Computed values

We ran PBEsol on a free-standing 2D crystal of PbI₂ (lead(II) iodide) and found that its a-axis lattice constant is 4.539 Å, its mean nearest-neighbour distance is 3.214 Å, its height difference Δz between the highest and lowest atoms is 3.722 Å and its mean I–neighbor distance (3 nearest neighbors) is 3.214 Å. We ran PBE on the (11-20) surface of AgCrSe2 [R3m] (5.6 Å film) and found that its surface energy σ is 0.47 J m⁻². We ran PBEsol on NaZnSb (sodium zinc antimonide) [P4/nmm] (remark: doubtful) and found that its electronic density of states near the Fermi level (within about 0.4 eV) is 0.114 states/eV per atom. When TiV₂WO₁₀ [Pmn2₁] is calculated with PBEsol (remark: doubtful), the orientationally averaged effective hole mass (harmonic average) is 2.172 m_0. When La₄Hf₃ZrO₁₄ [R3̄m] is calculated with PBE, the ρ_calc is 7.337 g/cm³, the mean nearest-neighbour distance is 2.170 Å, the a-axis lattice constant is 7.665 Å, the cell parameter along the c axis is 18.77 Å, the mean Zr–neighbor distance (6 nearest neighbors) is 2.115 Å and the mean Hf–neighbor distance (6 nearest neighbors) is 2.104 Å. When the (010) surface of HfZrO₄ (HZO) [Pc] (15.7 Å thick film) is calculated with r²SCAN, the ionization energy is 7.59 eV. We ran PBEsol on TaVP2O10 [Cm] and found that its volume is 12.3 Å³/atom. We ran PBEsol on the (110) surface of TaTe₄ (tantalum tetratelluride) [P4/mcc] (13.8 Å thick film) and found that its mean nearest-neighbour distance is 2.829 Å, its extent of the slab's atomic coordinates along the surface normal is 13.16 Å and its shortest interatomic contact is 2.765 Å. When substitutional oxygen on the nitrogen site (site 3 of 4) in α-silicon nitride (1-in-16 replacement) is calculated with WC (remark: doubtful: it includes the strain energy of another functional's geometry), the ΔE_sub is 1.18 eV. When the (111) surface of PtCu₃ [Pm3̄m] (4.3 Å thick film) is calculated with PBEsol (remark: doubtful), the electronic density of states near the Fermi level (within about 0.2 eV) is 0.470 states/eV per atom. When a neutral antimony vacancy (site 2 of 5) in Ga₂Al₃Sb₅ [Cm] (supercell of 30 atoms) is calculated with r²SCAN, the mean outward displacement of first-shell atoms from the defect site is -0.311 Å and the largest host-atom relaxation distance is 0.817 Å. When W₂Mo₂Se₆TeS [P3m1] is calculated with optB88-vdW (remark: doubtful: the gap is so narrow that the bands may be crossed or inverted), the computed energy band gap is 0.12 eV. When the (111) surface of Co [Fm-3m] (10.1 Å film) is calculated with RPBE, the electronic density of states near the Fermi level (within about 0.2 eV) is 1.107 states/eV per atom, the spin polarisation in the vicinity of the Fermi level is -72.72 % and the largest on-site spin moment is 1.822 Bohr magnetons. When neutral copper on the selenium site (next to 1 Cu and 3 In) in CuIn₅Se₈ [F4̄3m] (supercell of 28 atoms) is calculated with r²SCAN, the mean outward displacement of first-shell atoms from the defect site is 0.021 Å and the largest host-atom relaxation distance is 0.326 Å. We ran PBEsol on the (112̄0) surface of NaSbTe₂ [R3̄m] (6.5 Å thick film) and found that its ionization energy is 4.36 eV. When the (001) surface of scheelite strontium tungstate [I4₁/a] (11.8 Å thick film) is calculated with r²SCAN, the electron affinity (EA) is 2.75 eV. When ZnSnO₃ (zinc metastannate) [C2/m] is calculated with PBE+D3, the electron band mass is 0.15 m_0. When the (110) surface of cubic gallium(III) nitride (8.0 Å thick film) is calculated with PW91, the ionization energy is 5.81 eV. In the lab, GaN (P63mc) shows an ionisation energy of 7.5 eV (p-type; sum of electron affinity and band gap). We ran PBE on the (010) surface of Pt₃S₂Se₄ [C2/m] (22.2 Å thick film) (remark: doubtful: it includes the strain energy of another functional's geometry) and found that its surface energy σ is 1.01 J m⁻². We ran SCAN on the (010) surface of TiSiO₄ (titanium orthosilicate) [Pmc2₁] (15.3 Å thick film) (remark: doubtful: it includes the strain energy of another functional's geometry) and found that its surface energy σ is 1.46 J m⁻². When TiSnS₃Se [Pm] is calculated with PBE+D3(BJ), the computed energy band gap is 0.00 eV. We ran vdW-DF-C09 on substitutional yttrium on the calcium site (site 1 of 3) in CaZnO₂ [P3m1] (1-in-12 replacement) (remark: doubtful: the moment doesn't fit the electron count, so bands are partly filled on this k-mesh) and found that its total spin moment per cell is 0.555 Bohr magnetons and its largest on-site spin moment is 0.026 Bohr magnetons. When a free-standing 2D crystal of TiZrPTe₂ [R3m] (1-layer-thick film) is calculated with LDA, the cleavage energy Ecl is 0.29 J m⁻². We ran PBE+D3(BJ) on InGaPSb [R3m] (remark: doubtful: it includes the strain energy of another functional's geometry) and found that its ΔEf is -0.02 eV atom⁻¹.